DFT results

We ran r²SCAN on Na3SiTe3 [C2/m] and found that its formation enthalpy is -0.8 eV per atom.

When orthorhombic RaAg₂SiTe₄ [I222, no. 23] is calculated with mBEEF (remark: doubtful: it includes the strain energy of another functional's geometry), the formation enthalpy is -0.6 eV per atom.

We ran HSE06 on trigonal In₅AlP₅Sb [P3m1, no. 156] (remark: doubtful: it includes the strain energy of another functional's geometry) and found that its formation enthalpy is -0.3 eV per atom.

When orthorhombic CaV₄O₁₀ [Pmm2, no. 25] (FM) is calculated with PBEsol, the formation enthalpy is -2.5 eV per atom.

When monoclinic Sc₆TeS₄ [C2/m, no. 12] is calculated with BEEF-vdW (remark: doubtful: it includes the strain energy of another functional's geometry), the formation enthalpy is -1.5 eV per atom.

We ran TM on hexagonal La₂GaAl₂Sn [P6̄m2, no. 187] and found that its formation enthalpy is -0.7 eV per atom.

We ran MACE-MPA-0 (machine-learned potential) on cubic Sc₄GeTe₃ [Pm3̄m, no. 221] and found that its formation enthalpy is -1.0 eV per atom.

We ran LDA on monoclinic BiAs₂SbSe₂Te₄ [Pm, no. 6] (remark: doubtful: it includes the strain energy of another functional's geometry) and found that its formation enthalpy is -0.1 eV per atom.

We ran PBEsol on tetragonal FePt₆In [P4/mmm, no. 123] and found that its formation enthalpy is -0.3 eV per atom.

When InIrF6 [R-3] is calculated with MS2 (remark: doubtful: it includes the strain energy of another functional's geometry), the formation enthalpy is -1.8 eV per atom.

We ran PBEsol on Ba2Mg4InSn3 [P-4m2] and found that its formation enthalpy is -0.5 eV per atom.

When BaAuGa [Pnma] is calculated with PBEsol, the formation enthalpy is -0.6 eV per atom.

We ran PET-OMat-S (machine-learned potential) on tetragonal CsRbMnCl₄Br₂ [I4̄m2, no. 119] and found that its formation enthalpy is -1.5 eV per atom.

We ran HSE06 on tetragonal RuSn₂ [I4/mcm, no. 140] and found that its formation enthalpy is -0.2 eV per atom.

When tetragonal YCd₂Al₂ [I4/mmm, no. 139] is calculated with PBEsol+SOC, the formation enthalpy is -0.2 eV per atom.

When tetragonal Ba₈LaYSe₁₀ [P4, no. 75] is calculated with PBEsol, the formation enthalpy is -2.0 eV per atom.